## In8As5Sb3 (space group R3m)
HSE06 hybrid DFT results
computed energy gap: 0.0 eV

## MnIrCoGe (space group F-43m)
PBEsol+DMFT results
computed energy gap: 0.0 eV

## Ta6Nb (space group R-3)
BEEF-vdW results
computed energy gap: 0.0 eV

## Ge3As4 (space group P-43m), using the Sn3As4 cell parameters
r2SCAN meta-GGA results
remark: doubtful: the gap is so narrow that the bands may be crossed or inverted
computed energy gap: 0.1 eV